Compound & Symmetry & Case & Theory & Remark & Result \\
\hline
α-cristobalite SiO2(101) with 4.9 single silanols per nm² & - & band of the torsion of OH bonded to Si (mixed with the bend of OH bonded to Al; one mode per cell) at the reacting site before the step Al-O-H* + Hf(NMe2)4 → Al-O-Hf(NMe2)3* + HNMe2 (earlier: AlMe3 monomer binds at O-H and loses Me as CH4, then H2O replaces the grafted group's Me with OH, releasing CH4 (twice)), 1.6 nm² cell & r2SCAN+rVV10 & such values missed their lab check in r2SCAN+rVV10 & harmonic wavenumber 911 cm-1 \\
gas-phase proton-transfer ligand exchange between AlH(CH3)2 and CH3C(O)OH forming AlH(CH3C(O)O)(CH3) + CH4 & - & - & ωB97X-D3(BJ) & - & activation entropy at 298 K and 1 bar (from separated reactants, singlet path) -185.6 J/(mol K); zero-point contribution to the activation enthalpy (from separated reactants, singlet path) -1.3 kJ/mol \\
gaseous ZnMe2(SMe2) & - & name: (dimethyl sulfide)dimethylzinc & binary-encounter-Bethe (BEB) theory on G0W0 levels//ωB97X-D3(BJ) & not checked against measurements & total electron-impact ionization cross section at 70 eV 19.4 Å²; total electron-impact ionization cross section at 100 eV 19.0 Å²; total electron-impact ionization cross section at 200 eV 15.5 Å²; total electron-impact ionization cross section at 500 eV 9.49 Å²; total electron-impact ionization cross section at 1000 eV 5.90 Å² \\
baddeleyite (ZrO2) & - & Y_Zr–La_Zr center, charge -1, spin 1/2, about C1 symmetry, nucleus: La with 7 O at 2.26 to 2.45 Å, part of the defect, 2.31 Å from the atom with the most spin & DFT-HSE06 & this charge is never the stable one; the isotropic part lacks core polarization & principal ¹³⁹La hyperfine value (smallest in size) 112 MHz; principal ¹³⁹La hyperfine value (middle in size) 113 MHz; principal ¹³⁹La hyperfine value (largest in size) 263 MHz \\
3C-SiC & - & Ta_i defect, in the lowest-energy configuration along its migration path & DFT-HSE06 & not checked against measurements & relaxation volume (charge +4, Fermi level at the valence band top) 16.9 Å³; relaxation volume (charge +4, Fermi level at the conduction band bottom) 15.3 Å³ \\
AlN & P6_3mc & Ge replacing Al at a mixed edge–screw threading dislocation with an a+c Burgers vector, slip vector 1/3⟨11-23⟩, slip plane (1-100), line sense [0001], minimum-energy core found, single defect in a cell 10.0 Å long along the line & dielectric-dependent r2SCAN hybrid on r2SCAN geometries & the same calculation in r2SCAN missed its lab check in Si; may not be converged with the cell's size & binding energy to the dislocation (positive if they attract, charge +1) 0.56 eV \\
the reaction Cu(cyclo[CCHCHCHCH])(P(CH3)3)* → Cu(P(CH3)3)* + cyclo[CCHCHCHCH]* on Al/Cu-terminated η2-CuAl(001) (axes b < c < a) & - & - & optB88-vdW//rev-vdW-DF2 & the same calculation in rev-vdW-DF2 missed its lab check & activation barrier from the adsorbed reactant 0.75 eV \\
substitutional Zn on an Si site near the amorphous SiO2/amorphous InGaZnO4 interface & - & interface 1, depth 1.0 Å into a-SiO2, 4 oxygen neighbors & DFT-HSE06 & one site in one model; a metastable level; not converged with the cell's size; this method missed its lab check; includes rebonding & vertical level above valence band of amorphous InGaZnO4 (charge 0 to -1) 1.99 eV; relaxation energy after the vertical transition (charge 0 to -1) 1.37 eV; mass-weighted displacement ΔQ between the charge states (0/-1) 6.4 amu^½ Å \\
TaN & P-62m & He_i defect, minimum-energy configuration, He dissolved from the elemental gas & RPBE on rescaled r2SCAN geometries & not checked against measurements & solution energy (without zero-point energy) 5.04 eV; solution energy (with zero-point energy from r2SCAN) 5.14 eV \\
GaP & F-43m & substitutional Si on the Ga site at the Ga-core 30° Shockley partial, Burgers vector 1/6⟨112⟩, line along ⟨110⟩, glide plane (111), core structure: glide set, with its core atoms paired along the line, one defect per 15.4 Å of line & DFT-r2SCAN & - & distance from Si to its nearest atom (in the bulk, charge +1) 2.29 Å; Löwdin charge of Si (in the bulk, charge +1) 0.47 e \\
elementary step CpZrCl3* + Al(CH3)2Cl* → CpZrCl2* + Al(CH3)2Cl2* on ZrAl3(110) (D0_23, Al-terminated) & - & - & optB88-vdW//rev-vdW-DF2 & the same calculation in rev-vdW-DF2 missed its lab check; further bonds break past the saddle & activation barrier from the separately adsorbed reactants 0.91 eV \\
perovskite-type BaTiO3 containing 2 K on Ba sites and 2 Nb on Ti sites per 8 formula units & - & single SQS, zero stress, space group Cm, pseudocubic a ≤ b ≤ c & DFT (LDA) & not checked against measurements; the cell is polar, so this may be a frozen ferroelectric's response; includes local shifts around the defects & ionic polarization from formal charges 16.1 μC/cm² \\